Computed values

Calculations on a surface Si atom (bonded to 3 Si, and to Al of the adsorbate; 0.4 Å below the adsorbate-free surface's top heavy atom) beside intact adsorbed AlMeCl2 on bare (100)-oriented silicon surface with asymmetric dimers in a primitive (2×2) pattern (adsorbed at an areal density of 0.85/nm²) with PBEsol ΔSCF on r²SCAN+rVV10 geometries (remark: its lab check passed, but had no case like this; at best metastable, as a reacted form is lower) yield a Si 2p3/2 binding energy (referenced to the vacuum level of the adsorbate-free surface, calibrated to one measured line) of 104.22 eV and a Si 2p3/2 binding energy shift relative to the substrate peak of -0.12 eV.